a short-circuited CoSi₂(111)/Al₀.₈₆B₀.₁₄N(0001)/CoSi₂(111) capacitor with a wurtzite film and Si-terminated electrodes (8 cation planes thick, ordered alloy with zigzag chains of the rarer cation, fluorite-type CoSi2 strained to fit the film, abrupt single-domain model, planes counted from the interface that the polarization points away from) was studied in r2SCAN+rVV10 (remark: not checked against measurements; the electrode is strained by up to 7.1%; an electrode reconstructed), where its local cation–anion polar displacement normal to the interface at cation plane 1 equals 0.54 angstrom, its local cation–anion polar displacement normal to the interface at cation plane 2 equals 0.56 angstrom, its local cation–anion polar displacement normal to the interface at cation plane 3 equals 0.56 angstrom, its local cation–anion polar displacement normal to the interface at cation plane 4 equals 0.56 angstrom, its local cation–anion polar displacement normal to the interface at cation plane 5 equals 0.56 angstrom and its local cation–anion polar displacement normal to the interface at cation plane 6 equals 0.56 angstrom. An O atom (bonded to 1 In and 2 Ga; 3.37 Å from the defect) at interstitial H (charge +1; as a hydroxyl; nearest metals Ga at 2.4 Å, In at 2.6 Å, Ga at 2.7 Å, Ga at 2.7 Å and In at 3.2 Å) in amorphous 3:2:1 indium-gallium-zinc oxide was studied in LAK on r2SCAN geometries (remark: such values missed their lab check; a learned potential made the glass), where its ¹⁷O quadrupole coupling C_Q (eQV_zz/h) equals 5.05 MHz. Within r2SCAN, Ag at the (11-23)[1-100] symmetric tilt grain boundary in hcp Ru (substituting for Ru 0.6 Å from the boundary plane, one solute atom per 0.83 nm²) (remark: this method missed its lab check) is found to have a solute segregation energy, referenced to a substitutional site in bulk Ru (negative values favour segregation) of -0.80 eV. A C atom (bonded to 3 H and N; C-N 1.44 Å) of intact adsorbed SiH(NMe2)3 on bare C54-TiSi2(001) (coverage 0.64 per nm²) was studied in PBEsol ΔSCF on r2SCAN+rVV10 geometries (remark: not checked against measurements; the thin slab distorts; the surface is metastable, as it has a lower form), where its ΔBE(C 1s) vs. C bonded to 3 H and N in SiH(NMe2)3(g) (adsorbate-free surface work function added) equals -1.04 eV.